| Crystal | Symmetry | Case | Theory | Remark | Result |
|---|---|---|---|---|---|
| oxygen vacancy near the a-HfO2/a-InGaZn4O7 interface | - | 6.7 Å from interface 1 in a-InGaZn4O7, coordinated by 2 Ga and 1 Zn | HISS | one site in one model; shallow levels aren't counted; a lower structure may be missing | charge state stable throughout the band gap of amorphous InGaZn4O7 2 e |
| HfO2 (hafnia) | P21/c, No. 14 | baddeleyite lattice, a < b < c, β = 100°, 1D strain perpendicular to the (001) planes, laterally clamped | r²SCAN | - | tension-positive in-plane direct stress along [010] at the highest stress reached 9.65 GPa; normal stress along the in-plane direction transverse to [010] at the highest stress (tensile positive, compressive negative) 6.68 GPa; shortest interatomic distance d(Hf–O) at the highest stress for pairs that were neighbours before straining 2.04 Å; largest separation of initially neighbouring hafnium and oxygen atoms at the highest stress reached 2.45 Å; d_min(O–O) at peak stress (neighbor pairs of the unstrained lattice) 2.58 Å; length of the longest original O–O bond at the stress maximum 2.63 Å |
| α-quartz SiO2 | P3221 | As on Si's site next to B on Si's site, charge 0, C1 symmetry, local vibrational mode: the highest of 3, in a phonon gap | r²SCAN | its lab check passed, but had no case like this; the structure may be metastable in r2SCAN | ¹¹B→¹⁰B isotope shift of the harmonic frequency for the defect's B atom 13.7 cm-1; ¹⁶O → ¹⁸O isotope shift of the harmonic frequency for an O atom 1.73 Å from the defect B atom -3.1 cm-1 |
| a-InGaZnO4 model prepared by cooling at 3 K/ps | - | In atom (with a share of the trapped electrons; neighbours O at 2.19, 2.31, 2.32 and 2.33 Å; nearest metal In at 2.95 Å; 4.58 Å from the defect) at interstitial H (charge -1; as a hydroxyl; nearest metals In at 2.5 Å, Zn at 2.6 Å, In at 2.6 Å, Ga at 2.8 Å and Zn at 2.8 Å) | HSE06 on r2SCAN geometries | such values missed their lab check, which had only other elements; a learned potential made the glass; it may ionize in a larger cell; metals trap two of the electrons, and in HSE06 such forms are almost never as stable as charge +1; the sign means little, as η is near 1 | ¹¹⁵In quadrupolar coupling constant C_Q 352 MHz; EFG asymmetry parameter η 0.92 |
| the reaction BHF2* → BF2* + H* on W(110) | - | - | rev-vdW-DF2 | not checked against measurements | reaction energy with each species adsorbed separately 0.00 eV |
| AlN(10-10) slab with a single H adsorbed on every top-layer N and a single NH2 on every top-layer Al | - | band of the antisymmetric N-H stretch of weakly hydrogen-bonded NH2 bonded to Al (6 modes per cell) at the reacting site before the step N-H* + MoO2Cl2 → N-MoO2Cl* + HCl, cell covering 0.9 square nanometres | rev-vdW-DF2 | - | intensity-weighted centroid of the harmonic frequencies 3443 cm-1 |
| Ru thermal ALD on a substrate of Ru(0001) (pulse sequence: Ru(1,5-COD)(CO)3, O2) | - | doses: 10 Pa for 2 s then 100 Pa for 10 s, with 5 s purges, cod: 1,5-cyclooctadiene | a mean-field microkinetic model on optB88-vdW//rev-vdW-DF2 (worse than guessing on published processes) | this model missed its lab check; the model has no sink for the precursor's carbon, so any that stays limits growth; self-limited growth; the cycles swing, perhaps falsely, and their mean is taken | net Ru atom uptake per ALD cycle at 400 °C 1.2 atoms/nm² |
| CH3CH(CH3)NCHCH3* → CH3CH(CH3)NCCH3* + H* on the Si-terminated CoSi2(111) surface | - | - | harmonic transition-state theory on r2SCAN+rVV10//rev-vdW-DF2 | the same calculation in rev-vdW-DF2 missed its lab check on barriers; the barrier may be too low, as DFT didn't follow the whole path | log10 k_fwd (s⁻¹) at 200 °C 10.2; log10 k_fwd (s⁻¹) at 300 °C 10.8; log10 k_fwd (s⁻¹) at 400 °C 11.2; base-10 logarithm of the per-site reverse rate constant in s⁻¹ at 300 °C and unit coverages 4.0; log10 of the fraction of gas-phase collisions with the surface that lead to reaction at 300 °C 0.0 |
| O vacancy near the interface of monoclinic ZrO2 with its (001) face on amorphous SiO2 | - | 4.9 Å from interface 1 in a-SiO2, coordinated by 2 Si | HSE06 | one site in one model; a metastable level; this method missed its lab check | defect level (+2/+1) measured from the valence band edge of monoclinic ZrO2 2.01 eV; (+2/+1) defect level below EC of monoclinic ZrO2 3.20 eV; thermodynamic transition level ε(+2/+1) relative to the valence band maximum of amorphous SiO2 2.56 eV; separation between the amorphous SiO2 conduction-band edge and the +2/+1 trap level, EC − Et 4.92 eV; defect level (+1/0) measured from the valence band edge of monoclinic ZrO2 1.25 eV; (+1/0) defect level below EC of monoclinic ZrO2 3.96 eV |
| gas-phase dissociative ionization e⁻ + EtNH2 → NHEt⁺ (rearranged) + H + 2 e⁻ | - | parent molecule: ethylamine | CCSD(T)//ωB97X-D3(BJ) | - | thermodynamic energy threshold E_thr at 0 K 9.57 eV |
| La3Pd4Si4 | Immm | r2SCAN structure, axes a < b < c | HSE06 | - | average Fermi velocity 5.06 ×10⁵ m/s |
| the gas-phase dissociation AlH(iBu)⁻ → Al(iBu) + H⁻ | - | - | ωB97M-V//ωB97X-D3(BJ) | not checked against measurements | E_diss at 0 K 2.24 eV |
| Sc vacancy on Al-terminated L12 Al3Sc(210) | - | non-reconstructed surface, lowest-γ termination | r²SCAN | not checked against measurements; its lowest form is Al vacancy plus Sc vacancy plus Al adatom; a lower form of the defect may exist; this ideal face wouldn't be stable in equilibrium | 300 °C effective formation energy referred to the bulk crystal at stoichiometry 0.62 eV |
| amorphous indium gallium zinc oxide with an atomic ratio of In:Ga:Zn = 1:2:1 | - | O atom (neighbours Ga at 1.80 Å (which has 4 O), Ga at 1.87 Å (4 O), Ga at 1.91 Å (5 O)), pristine, quenched model 1, 1 eV broadening, energies calibrated against the measured ZnO peak | r2SCAN with half a core hole | such values missed their lab check; a learned potential made the glass | leading-edge position of the O K-edge XAS at σ_abs = 0.25 Mb 533.45 eV; O K-edge XAS centroid (528–548 eV) 539.54 eV; position of the 1st of 2 absorption peaks at the O K edge 536.1 eV; position of the 2nd of 2 oxygen K-edge absorption peaks 539.8 eV |
| a-Al2O3 (7.2 OH/nm²) | - | reaction O-H* + Mo(NtBu)2(NMe2)2 → O-Mo(NtBu)2(NMe2)* + HNMe2 (Mo(NtBu)2(NMe2)2 = bis(tert-butylimido)bis(dimethylamido)molybdenum) at a full inhibitor layer of ethanol (bound by EtOH + OH* → C2H5O* + H2O; 5.4 per nm²), less one molecule per cell,, cell footprint 1.11 nm² | ωB97M-V//r2SCAN+rVV10 | not checked against measurements; one patch of a glass that a learned potential made; the slab has a lower form | ΔEr for forming the adsorbed products from the non-interacting reactants 0.35 eV; reaction energy to the fully separated products, referenced to the separated reactants 0.88 eV |
| beta-silicon nitride | - | complex formed by an O atom occupying a N lattice site and a N monovacancy, charge -1, spin 1/2, on the N site with 3 Si at a mean 1.73 Å and the N site with 3 Si at a mean 1.74 Å, about Cs symmetry, nucleus: N with 3 Si at 1.72 to 1.78 Å, 3.28 Å from the atom with the most spin, mean of 2 alike | HSE06 | - | ¹⁴N A-tensor eigenvalue of smallest magnitude 6.06 MHz; principal component of A(¹⁴N) with the second-largest magnitude 6.12 MHz; principal ¹⁴N hyperfine coupling constant of largest magnitude 9.28 MHz; core contribution to A_iso(¹⁴N) -0.79 MHz |